Crystal & Space group & Theory & Volume [Å³ per atom] \\
\hline
YSc2GaN4 & C2/m & PET-OMAD-S (machine-learned potential) & 12 \\